Calculated properties

A neutral missing Rh atom in Ta3V3Rh2 (R32, rhombohedral) (32-atom cell) was studied in N12, where its density of states within about 0.4 eV of the Fermi level equals 1.065 states/eV per atom.
A (101)-oriented surface of Ru2Al3 (I4/mmm, tetragonal) (6.0 Å film) was studied in r²SCAN, where its work function equals 3.94 eV.
Within HSE06, a neutral Ga-on-Pt antisite in Ti3Pt2Ga (P4/mmm) (24-atom cell) is found to have a density of states within about 0.4 eV of the Fermi level of 0.686 states/eV per atom.
Within r²SCAN, Ni3Pd3C2 (C2, monoclinic) is found to have a density of 9.457 g/cm³, a mean distance to the nearest neighbour of 1.936 Å, a lattice constant a of 8.429 Å, a lattice constant b of 4.800 Å, a lattice constant c of 5.327 Å and a β of the conventional cell of 122.2 °.
Within PBEsol, a (100)-oriented surface of CaMnF6 (C2/m, monoclinic) (3.9 Å film) is found to have a surface energy of 0.35 J/m².
S substituting for As (next to 2 B) in In2GaBAs4 (Pmm2) (1 in 16) was studied in r²SCAN, where its lattice constant a equals 4.067 Å, its lattice constant b equals 7.915 Å, its lattice constant c equals 5.731 Å, its mean distance from the doped site to its 2 nearest neighbours equals 2.249 Å and its change in volume per atom equals 0.665 %.
Within PBEsol, a neutral missing Rb atom in Rb2CrH5 (P4/mmm, tetragonal) (32-atom cell) (remark: not the ground state) is found to have a net spin moment of the cell of 11 μB and a largest spin moment on one atom of 2.111 μB.
Within PBEsol, a Lu atom occupying an Y lattice site in Y3Sc2Sb3 (P63/mcm, hexagonal) (1 in 12) is found to have a density of states within about 0.4 eV of the Fermi level of 0.805 states/eV per atom.
Within LDA, Nb2WSi2 (P4/mbm, tetragonal) is found to have a density of states within about 0.2 eV of the Fermi level of 0.573 states/eV per atom.
Within HSE06, Ag substituting for Cu (next to 1 Cu, 2 Hf and 4 Te) in Cu2HfTe3 (P-1) (1 in 8) is found to have a calculated widest gap near the Fermi level of 0.654 eV and a calculated gap between filled and empty levels of 0.654 eV.
Within HSE06, Ag substituting for Ir in Ti6IrPd (Pm-3) (1 in 4) is found to have a substitution energy of 2.25 eV.
Within r²SCAN, a Cl atom occupying a Se lattice site in Au3VSe4 (P-43m, cubic) (1 in 16) is found to have a mean distance from the doped site to its 4 nearest neighbours of 2.996 Å and a change in volume per atom of 3.431 %.
A (11-20)-oriented surface of CoCu (R-3m, rhombohedral) (3.7 Å film) was studied in r²SCAN, where its density of states within about 0.2 eV of the Fermi level equals 0.508 states/eV per atom and its largest spin moment on one atom equals 2.072 μB.
Within r²SCAN, a neutral Pd antisite on the Al site in NbPd5Al (P4/mmm, tetragonal) (28-atom cell) is found to have a mean outward shift of the defect site's first shell of neighbours of 0.073 Å and a largest shift of a host atom of 0.088 Å.
delta-WN was studied in r²SCAN+SOC, where its density of states within about 0.4 eV of the Fermi level equals 0.517 states/eV per atom.
The (001) surface of PtPd8 (I4/mmm) (7.8 Å film) was studied in optB88-vdW, where its density of states within about 0.2 eV of the Fermi level equals 2.030 states/eV per atom.
Within r²SCAN, a neutral Ge antisite on the Ru site in Ca2RuNiGe2 (P-4m2, tetragonal) (24-atom cell) is found to have a density of states within about 0.4 eV of the Fermi level of 0.533 states/eV per atom.
Within PBEsol, a (101)-oriented surface of SrNi2Si2 (I4/mmm, tetragonal) (7.5 Å film) is found to have a surface energy of 1.27 J/m².
tetragonal NaAlH4 was studied in HSE06, where its formation energy equals -0.17 eV per atom. Measurements on it find a formation enthalpy of -27 kcal/mol (298 K, crystalline).
Within HISS, a (11-20)-oriented surface of BaAgSi (P63/mmc, hexagonal) (10.9 Å film) is found to have a density of states within about 0.2 eV of the Fermi level of 0.661 states/eV per atom.
Ba2Pt4AsP (F222) was studied in r²SCAN, where its density of states within about 0.4 eV of the Fermi level equals 0.344 states/eV per atom and its energy of mixing from BaPt2P and BaPt2As in the I41/amd structure equals -8.989 meV/atom.
Within LDA, a (101)-oriented surface of Mg5Zr4 (I4/mmm, tetragonal) (7.6 Å film) is found to have a density of states within about 0.2 eV of the Fermi level of 1.173 states/eV per atom.
Within SCAN, CuCdHgAlS4 (I-4) (remark: doubtful: it includes the strain energy of another functional's geometry) is found to have a formation energy of -0.75 eV per atom.
Within EV93, a (11-20)-oriented surface of AuCu3Sn2Bi2 (P3m1, trigonal) (10.7 Å film) is found to have a calculated band gap of 0.00 eV.
A Re atom occupying a Ru lattice site in rutile RuO2 (1 in 8) was studied in r²SCAN, where its mean distance from the doped site to its 6 nearest neighbours equals 1.935 Å.
A (110)-oriented surface of Hf2Zr2NbN5 (I4mm, tetragonal) (9.0 Å film) was studied in HSE06 (remark: doubtful: it includes the strain energy of another functional's geometry), where its surface energy equals 1.45 J/m².
The (10-11) surface of La2Pd6Sn (P-3m1) (11.6 Å film) was studied in r²SCAN+D3(BJ)-ATM, where its work function equals 2.75 eV.
Within r²SCAN, Mo3CP (Cmcm, orthorhombic) is found to have a volume of 12.8 Å³ per atom.
Within HSE06, a Sb atom occupying a Ru lattice site in B2 RuAl (1 in 16) (remark: doubtful: it includes the strain energy of another functional's geometry) is found to have a substitution energy of 0.45 eV.
Y2V2O7 (Fd-3m, cubic) was studied in PBEsol, where its density of states within about 0.4 eV of the Fermi level equals 0.477 states/eV per atom, its spin polarisation near the Fermi level equals 97.84 % and its largest spin moment on one atom equals 0.870 μB.
Within PBEsol, Ag2Ga2SO3 (C2, monoclinic) is found to have a volume of 14.9 Å³ per atom.
Within r²SCAN, SnC (P2/m, monoclinic) is found to have a volume of 23.0 Å³ per atom.